{"formula": "AlIn3N4", "sg": "Pm-3m", "xc": "rVV10", "remark": "doubtful: it includes the strain energy of another functional's geometry", "ΔE_mix vs. Fm3̄m AlN and Fm3̄m InN [meV per atom]": 191.6}
{"formula": "Al3InN4", "sg": "Pm-3m", "xc": "PBEsol+D3", "remark": "doubtful: it includes the strain energy of another functional's geometry", "ΔE_mix vs. Fm3̄m AlN and Fm3̄m InN [meV per atom]": 238.0}
{"formula": "AlInN₂", "sg": "P4/mmm, no. 123", "xc": "WC", "remark": "doubtful: it includes the strain energy of another functional's geometry", "ΔE_mix vs. Fm3̄m AlN and Fm3̄m InN [meV per atom]": 283.6}